With HSE06+D3, we obtain for trigonal Mg2Al2Te4Se (P-3m1) (-0.5% [1-100] uniaxial strain) a lowest zone-center optical phonon frequency (negative if imaginary) of 23.93 cm⁻¹. Calculations on ScNb2Mg (P4/mmm) with r2SCAN yield a ρλ along the c-axis of 13.40 10⁻¹⁶ Ω m². With PBEsol, we obtain for tetragonal AgBO2 (I-42d) (remark: doubtful) a directional harmonic mean hole mass ⟨1/m_h*⟩⁻¹ of 2.329 mₑ. With r2SCAN, we obtain for tetragonal Sr2Ca2Bi2S (I4/mmm) (-4.5% [001] uniaxial strain) a theoretical minimum direct band gap of 1.041 eV. Calculations on orthorhombic MoAl2 (Cmmm) with PET-OMat-S (machine-learned potential) yield a lowest zone-center optical phonon frequency (negative if imaginary) of 149.6 cm⁻¹. With PBEsol, we obtain for tetragonal FePdCu2 (P4mm) (+2% [100] uniaxial strain) a mean atomic volume of 12.3 Å^3/atom. With r2SCAN, we obtain for tetragonal RuRh4Ti5 (P4/mmm) a volumetric mass density of 8.512 g cm⁻³, a mean nearest-neighbour distance of 2.667 Å, an a-axis lattice constant of 3.130 Å, a length of lattice vector c of 14.98 Å and a first-shell ⟨d⟩ at the Ti site of 2.768 Å. Calculations on tetragonal Hf2PdAg3 (P4mm) with LDA (remark: doubtful: it includes the strain energy of another functional's geometry) yield a heat of formation of -0.30 eV/atom.